{"formula": "Pca2_1 Hf0.5Zr0.5O2:(Al,Y) with 3.12% Al and 3.12% Y on the cation sublattice and 1.56% charge-compensating V_O on the O sublattice", "case": "zero external stress, random alloy modelled by one Hf15Zr15AlYO63 SQS", "xc": "hybrid DFT (HSE06)", "mean static relative permittivity at constant strain": 23.0, "static dielectric constant for E ∥ a (long axis), clamped cell": 19.1, "strain-clamped static dielectric constant εbb": 24.6, "low-frequency dielectric constant along [001], the polar axis, at constant strain": 25.4}
{"formula": "perovskite SrTiO3 with 1 La for Sr and 1 Al for Ti in 4 formula units", "case": "lowest arrangement found, (111) film clamped to the lattice of SrRuO3, space group P1, pseudocubic axes a ≤ b ≤ c, single domain at 0 K and fixed strain", "xc": "DFT-LDA", "remark": "the same calculation in r2SCAN+rVV10 missed its lab check; functionals disagree on how polar it is; for one orientation of the dopants; the cell is polar, so this may be a frozen ferroelectric's response; omits the quantum motion that keeps real SrTiO3 non-polar", "isotropic average of the static dielectric tensor": 114, "static relative permittivity along the film normal": 107, "static εr (E ∥ a)": 102, "static εr along b": 179, "zero-frequency relative permittivity for E ∥ c": 61.1}